DFT results

Compound; Space group; Case; Theory; Result
LaY3Te4; Cmmm; -; r²SCAN; "a 8.861 Å; length of lattice vector b 12.50 Å; c 4.408 Å"
spinel Ni2GeO4; -; Rh_Ni defect, 1/8 substitution; r²SCAN; "a 8.273 Å; ⟨d⟩ from the doped site to its 6 NNs 2.148 Å; relative change in volume per atom 1.838 %"
triclinic Ga4Al3Sb7; P1; Zn_Al defect (site 1 of 2), 1/6 substitution; r²SCAN; "a 6.128 Å; length of lattice vector b 7.518 Å; c 9.733 Å; ⟨d⟩ from the doped site to its 4 NNs 2.626 Å; relative change in volume per atom -0.546 %"
trigonal TiPdTe4; P-3m1; Zr_Ti defect, 1/4 substitution; r²SCAN+rVV10; "a 3.953 Å; c 11.92 Å; ⟨d⟩ from the doped site to its 6 NNs 2.890 Å; relative change in volume per atom 1.411 %"
CaBSi; P-6m2; -; r²SCAN; "a 3.550 Å; c 4.362 Å; density 2.754 g cm⁻³; average nearest-neighbor distance 2.364 Å; shortest interatomic distance 2.050 Å"
modified-fluorite RuO2; -; Se_Ru defect, dopant: Se, 6.25%; r²SCAN; "a 4.850 Å; ⟨d⟩ from the doped site to its 6 NNs 2.052 Å; relative change in volume per atom 0.762 %"
tetragonal Ba2Sr2P2O; I4/mmm; -; r²SCAN; "a 4.876 Å; c 16.79 Å; density 4.391 g cm⁻³; average nearest-neighbor distance 2.812 Å; shortest interatomic distance 2.438 Å"
Mg4Rh7As6; Im-3m; Zn substituting for Mg, 1 in 8; r²SCAN; "a 8.076 Å; ⟨d⟩ from the doped site to its 12 NNs 2.860 Å; relative change in volume per atom -0.327 %"
LiH3Se2O6; Pc; -; HSE06; "a 5.489 Å; length of lattice vector b 8.475 Å; c 7.119 Å"
monoclinic InGa2Sb3; Cc; -; r²SCAN; "a 7.675 Å; length of lattice vector b 13.32 Å; c 7.659 Å"
BaTiO3; Amm2; In substituting for Ti, 1 in 8; r²SCAN; "a 4.004 Å; length of lattice vector b 5.749 Å; c 5.771 Å; ⟨d⟩ from the doped site to its 6 NNs 2.156 Å; relative change in volume per atom 2.003 %"
orthorhombic SiO2; Cmc2_1; -; HSE06; "a 8.634 Å; length of lattice vector b 10.30 Å; c 8.854 Å"